First-principles data

Na₂CuAs in Cmcm by r²SCAN → net magnetic moment 0.00 μB/atom